At the DD-RSH-CAM level, an O vacancy (VO) in SnHfO$_4$ in Cmmm (4i site at (0, 0.31, 0)) (remark: further charges may be stable) shows a (2+/0) defect level above the top of the valence band of 3.52 eV, a (2+/0) defect level below the bottom of the conduction band of 1.88 eV, a (0/1-) defect level above the top of the valence band of 5.04 eV, a (0/1-) defect level below the bottom of the conduction band of 0.37 eV, a (1-/2-) defect level above the top of the valence band of 5.10 eV and a (1-/2-) defect level below the bottom of the conduction band of 0.30 eV.
At the HSE06 level, Al on the Pb site (AlPb) in PbLi$_8$O$_6$ in R$\bar{3}$ shows a (0/1-) defect level above the top of the valence band of 0.93 eV and a (0/1-) defect level below the bottom of the conduction band of 3.16 eV.
At the DD-RSH-CAM level, O vacancy in AlGeO3 in P-31m shows a (2+/1+) defect level above the top of the valence band of 2.67 eV, a (2+/1+) defect level below the bottom of the conduction band of 4.19 eV, a (1+/0) defect level above the top of the valence band of 3.04 eV and a (1+/0) defect level below the bottom of the conduction band of 3.82 eV.
At the HSE06 level, As on the N site (AsN) in wurtzite GaN shows a (1+/0) defect level above the top of the valence band of 0.40 eV and a (1+/0) defect level below the bottom of the conduction band of 2.79 eV. In experiments on GaN (P63mc), the defect level above the valence band is 0.6 eV (for As, donor-like state, approximate value).
According to HSE06, an Er vacancy (VEr) in MoErO$_4$F in P2$_1$/c (remark: 4f levels left out) has a (2+/1+) defect level above the top of the valence band of 0.59 eV, a (2+/1+) defect level below the bottom of the conduction band of 4.65 eV, a (1+/1-) defect level above the top of the valence band of 1.87 eV, a (1+/1-) defect level below the bottom of the conduction band of 3.37 eV, a (1-/3-) defect level above the top of the valence band of 2.10 eV and a (1-/3-) defect level below the bottom of the conduction band of 3.14 eV.
According to HSE06, F on the O site (FO) in NaBr·2H$_2$O in P2$_1$/c (at (0.22, 0.01, 0.72) on a 4e lattice site) has a (1+/1-) defect level above the top of the valence band of 2.82 eV and a (1+/1-) defect level below the bottom of the conduction band of 2.92 eV.
According to r2SCAN with HSE06 band edges, antisite Hg on the Cu sublattice (HgCu) in wurtzite-stannite HgCu$_2$GeS$_4$ in Pmn2$_1$ (remark: further charges may be stable) has a (1+/0) defect level above the top of the valence band of 1.18 eV and a (1+/0) defect level below the bottom of the conduction band of 0.01 eV.
According to r2SCAN+rVV10 with HSE06 band edges, Mg on the In site (MgIn) in AlIn$_3$Sb$_4$ in P$\bar{4}$3m has a (0/1-) defect level above the top of the valence band of 0.02 eV and a (0/1-) defect level below the bottom of the conduction band of 0.81 eV.
At the r2SCAN+rVV10 with HSE06 band edges level, N on Se's site in BaIn2Se4 in Fddd (site 32h at 0.0 0.09 0.25) shows a (0/1-) defect level above the top of the valence band of 0.86 eV and a (0/1-) defect level below the bottom of the conduction band of 1.81 eV.
At the r2SCAN+rVV10 with HSE06 band edges level, Cl vacancy in C7H6Cl2N4 in P21/c (site 4e at 0.21 0.54 0.84) shows a (1+/0) defect level above the top of the valence band of 0.85 eV, a (1+/0) defect level below the bottom of the conduction band of 2.79 eV, a (0/1-) defect level above the top of the valence band of 3.62 eV and a (0/1-) defect level below the bottom of the conduction band of 0.03 eV.
At the r2SCAN with HSE06 band edges level, an interstitial H atom (H$_{\mathrm{i}}$) in SiC$_2$N$_4$ in Pn$\bar{3}$m (remark: The perfect crystal gains by a distortion that a defect or a carrier set off in another calculation, so it is probably unstable at 0 K, and these numbers are for the undistorted form) shows a (1+/0) defect level above the top of the valence band of 2.53 eV, a (1+/0) defect level below the bottom of the conduction band of 3.04 eV, a (0/1-) defect level above the top of the valence band of 2.63 eV and a (0/1-) defect level below the bottom of the conduction band of 2.93 eV.
At the r2SCAN with HSE06 band edges level, Au on the Zr site (AuZr) in ferroelectric orthorhombic ZrO$_2$ shows a (2-/3-) defect level above the top of the valence band of 3.36 eV and a (2-/3-) defect level below the bottom of the conduction band of 2.14 eV.
According to HSE06, F on the O site (FO) in bixbyite In$_2$O$_3$ in Ia$\bar{3}$ has a (1+/0) defect level above the top of the valence band of 2.57 eV and a (1+/0) defect level below the bottom of the conduction band of 0.03 eV.
According to r2SCAN with HSE06 band edges, interstitial H in AgIr(SO4)2 in C2/m (remark: further charges may be stable) has a (1+/1-) defect level above the top of the valence band of 1.94 eV and a (1+/1-) defect level below the bottom of the conduction band of 1.68 eV.
At the r2SCAN with HSE06 band edges level, Mg on Al's site in GaAlP2 in P-4m2 shows a (0/1-) defect level above the top of the valence band of 0.06 eV and a (0/1-) defect level below the bottom of the conduction band of 2.23 eV.
At the r2SCAN+rVV10 with HSE06 band edges level, Si on the As site (SiAs) in CdAs$_2$ in I4$_1$22 shows a (0/1-) defect level above the top of the valence band of 0.01 eV and a (0/1-) defect level below the bottom of the conduction band of 0.92 eV.